DFT results

| Crystal | Case | Method | Remark | ¹⁷O quadrupolar coupling constant C_Q [MHz] | EFG tensor asymmetry |
|---|---|---|---|---|---|
| amorphous phase of InGaZnO4 (3 K/ps quench) | O atom (of a hydroxyl; neighbours Ga at 1.98 Å (which has 5 O), Ga at 2.04 Å (5 O), Zn at 2.40 Å (5 O); H at 0.963 Å; 0.96 Å from the defect) at interstitial H (charge -1; as a hydroxyl; nearest metals Ga at 2.6 Å, Ga at 2.6 Å, Zn at 3.1 Å, Zn at 3.1 Å and Zn at 3.2 Å) | LAK on r²SCAN geometries | such values missed their lab check; a learned potential made the glass; metals trap two of the electrons, and in HSE06 such forms are almost never as stable as charge +1; includes a lasting rearrangement of the glass | -7.85 | 0.47 |